At the r²SCAN+rVV10 level, ZrO₂ in the tetragonal P42/nmc structure with Bi replacing 18.8% of the cations, charge-balanced by vacancies on 4.69% of the O sites (σ = 0, single SQS configuration, Zr₂₆Bi₆O₆₁) (remark: the cell is held, and may deform if free) shows a mean Born effective charge of Bi of 4.61 e, a mean Born effective charge of Zr of 5.50 e and a mean Born effective charge of O of -2.80 e.